Calculated properties

hydrolysis of the Ge–Sn bond in the GeSn cluster model GeF3-SnH3 by H2O in aqueous solution, pure water, 3 explicit water molecules added, via the associative pathway / LC-ωPBE-D3(BJ)/SMD//B3LYP-D4 (remark: this method missed its lab check; in ωB97M-V/SMD it lies below a neighboring minimum, so is no barrier from that side) / Gibbs energy of the first transition state relative to the separated reactants (2 Ge-O bonds form, 25 °C) 41.5 kJ/mol
the gas-phase reaction AsH2(NHMe) → AsH2 + NHMe / a collision-limit estimate on CCSD(T)//PBE0-D3(BJ) (remark: not checked against measurements) / log10 of the upper-bound first-order rate constant (s⁻¹) in the high-pressure limit at 200 °C -8.8 / log10 of the upper-bound first-order rate constant (s⁻¹) in the high-pressure limit at 300 °C -4.0 / log10 of the upper-bound first-order rate constant (s⁻¹) in the high-pressure limit at 400 °C -0.7
wurtzite-structure GaN containing 12.5 at.% strontium and 12.5 at.% hafnium relative to total cations, zero stress, one Ga36Sr6Hf6N48 special quasirandom structure (SQS) / DFT-LDA (remark: not checked against measurements) / √(C_33^D/ρ) 6.36 km/s
gaseous diethylzinc (ZnEt2), C atom (bonded to 2 H, C and Zn; one of 2 alike), isolated-molecule calculation / r2SCAN+rVV10 / C-H bond distance 1.10 Å / interatomic distance between bonded C atoms 1.53 Å / C-Zn bond distance 1.93 Å